Simulation summary

We ran DFT-PBEsol on a neutral vacancy on the Si sublattice (V_Si) (site 6 of 9) in rhombohedral ordered Ge0.1Si0.9 (No. 160) (40 atoms per supercell) and found that its mean outward shift of the defect site's first shell of neighbours is -0.338 Å and its largest shift of a host atom is 0.737 Å.
When a neutral vacancy on the Ti sublattice (V_Ti) in tetragonal TiNbC2 (No. 123) (32 atoms per supercell) is calculated with DFT-PBEsol, the mean outward shift of the defect site's first shell of neighbours is 0.074 Å and the largest shift of a host atom is 0.081 Å.
When a neutral Rh-on-Pt antisite (Rh_Pt) in rhombohedral RhPt (No. 166) (32 atoms per supercell) is calculated with DFT (r2SCAN), the mean outward shift of the defect site's first shell of neighbours is -0.020 Å and the largest shift of a host atom is 0.022 Å.
We ran DFT (r2SCAN) on a neutral vacancy on the Sn sublattice (V_Sn) (site 1 of 2) in monoclinic Cu2Cd3Sn3O8 (No. 5) (32 atoms per supercell) and found that its mean outward shift of the defect site's first shell of neighbours is 0.324 Å and its largest shift of a host atom is 1.748 Å.